| Compound | Space group | Functional | Computed band gap [eV] |
|---|---|---|---|
| Li5ReO6 | C2/m | DFT (r2SCAN) | 2.6 |
| Sc4ZrN4 | I4/m | DFT (r2SCAN) | 0.0 |